Formula & Symmetry & System & expt. & Theory & Result \\
\hline
magnesium zinc oxide Mg$_2$ZnO$_3$ & No. 12 & (100) slab, 12.8 Å thick & - & rigid-ion Morse (force field) & surface energy 1.1 J/m2 \\
rutile GeO$_2$ & - & - & band gap 4.68 eV (rutile) & GGA-PBE & calculated widest gap near the Fermi level 1.202 eV; calculated gap between filled and empty levels 1.202 eV \\
scandium aluminum nitride Sc$_2$AlN$_3$ & No. 71 & - & - & PET-OMat-S (machine-learned potential) & bulk modulus 209 GPa \\
wurtzite GaSb (10-10) surface & No. 186 & 3.7 Å thick & GaSb (F-43m): electron affinity 4.06 eV (approximate value) & GGA-PBEsol & electron affinity 3.8 eV \\
intermetallic CaAu$_5$ & No. 216 & neutral gold-site vacancy (VAu) (16-fold site), calcium-rich, 24 atoms/cell & - & MACE-MPA-0 (machine-learned potential) & formation energy -0.2 eV \\
Zr$_2$Sn$_2$GeC$_3$ & No. 35 & - & - & GGA-PBE & formation energy 0.4 eV/atom \\
wurtzite GaAs (11-20) surface & - & 6.0 Å thick & GaAs (F-43m): electron affinity 4.07 eV (p-type) & PBE+D3 & electron affinity 4.3 eV \\
ordered AlSe$_{0.5}$S$_{0.5}$ & No. 160 & isolated sheet, 2-layer-thick film & - & PBE+D3(BJ) & mean distance to the nearest neighbour 2.385 Å; height between the outermost atoms 12.83 Å; mean spacing of the layers 8.006 Å \\